First-principles data

formula & symmetry & system & functional & remark & result & experiment \\
\hline
PdFeTe2 & P-3m1 & - & DFT (LDA) & doubtful & Voigt–Reuss–Hill shear modulus 34.76 GPa; E_VRH 91.90 GPa; single-crystal elastic constant C11 131.5 GPa; single-crystal elastic constant C12 64.64 GPa; single-crystal elastic constant C13 61.16 GPa; single-crystal elastic constant C33 137.1 GPa & - \\
Bi4Ni4Ce3La & P-43m, No. 215 & - & DFT-PBEsol & - & ρ 9.717 g/cc; average nearest-neighbour interatomic distance 2.808 Å; cell length a 6.531 Å; avg. distance from La to its 4 NNs 2.889 Å; avg. distance from Ce to its 4 NNs 2.808 Å & - \\
Ni6SnMn & Fm-3m, No. 225 & - & rSCAN & doubtful: it includes the strain energy of another functional's geometry & mixing enthalpy with respect to Pm-3m MnNi3 and Pm-3m SnNi3 38.40 meV/atom & - \\
(110)-oriented BiAgMg surface & F-43m, No. 216 & d_slab = 11.7 Å & DFT-r2SCAN & - & average nearest-neighbour interatomic distance 2.804 Å; height difference between the highest and lowest nuclei in the film 9.978 Å; smallest interatomic separation 2.671 Å & - \\
rhombohedral aluminium carbide & - & bismuth substituting for aluminum (site 1 of 2), substitution level 1/28 & DFT-r2SCAN & - & cell length a 3.379 Å; unit-cell edge length c 25.01 Å; average of the 4 shortest interatomic distances from the doping site 2.308 Å; change in average atomic volume 3.038 % & - \\
Ti2La2O7 & C2/m, No. 12 & - & r²SCAN+rVV10 & - & formation energy per atom -3.58 eV/atom & - \\
(11-20)-oriented Al2Cu4Ti3 surface & P-3m1, No. 164 & d_slab = 8.5 Å & DFT-r2SCAN & - & average nearest-neighbour interatomic distance 2.537 Å; height difference between the highest and lowest nuclei in the film 6.504 Å; smallest interatomic separation 2.494 Å & - \\
FeSO4 & Pmn2_1, No. 31 & - & r²SCAN+rVV10 & not the ground state & calculated energy gap between occupied and unoccupied states 1.225 eV & - \\
(110)-oriented Pd4Pt5Ru surface & P4/mmm, No. 123 & d_slab = 5.8 Å & PET-OMAD-S (machine-learned potential) & - & surface energy γ 2.13 J/m2 & - \\
SnPbSe2 & R3m, No. 160 & 2D form, layer count 3 & HISS & doubtful & E_vac − E_F 5.83 eV & - \\
(10-10)-oriented MnBa3Sb2O6 surface & P-3m1, No. 164 & d_slab = 10.0 Å & DFT-HSE06 & - & E_vac − E_CBM 2.18 eV & - \\
Cd2Pb6SeTe7 & Pm, No. 6 & neutral cadmium vacancy (VCd) (next to 6 Te), 32-atom supercell & DFT-HSE06 & - & calculated max. energy gap near E_F 0.938 eV & - \\
(11-20)-oriented SnV2O6 surface & P-31m, No. 162 & d_slab = 7.3 Å & DFT-PBEsol & - & E_vac − E_CBM 5.43 eV & - \\
(100)-oriented RuWV surface & P4/nmm, No. 129 & d_slab = 6.1 Å & optB88-vdW & doubtful: it includes the strain energy of another functional's geometry & surface energy γ 3.28 J/m2 & - \\
AgCoF4 & Cmmm & (010) surface, 3.6 Å film & PBEsol+U & not the ground state & surface energy γ 0.27 J/m2 & - \\
(10-10)-oriented rhombohedral Po surface & - & d_slab = 6.9 Å & DFT-HSE06 & - & calculated band-gap energy 0.00 eV & bulk Po (β, simple rhombohedral, R-3m): band gap = 0 eV (metallic, no gap) \\